Compound & Symmetry & Functional & max. EO coefficient rij [pm/V] & Largest product of the cubed refractive index and the Pockels coefficient [pm/V] & Maximum electro-optic figure of merit n³r/ε (ε along the field) [pm/V] \\
\hline
La3AlO6 & Cmc21, no. 36 & DFT (r2SCAN) & 1.73 & 13.4 & 0.74 \\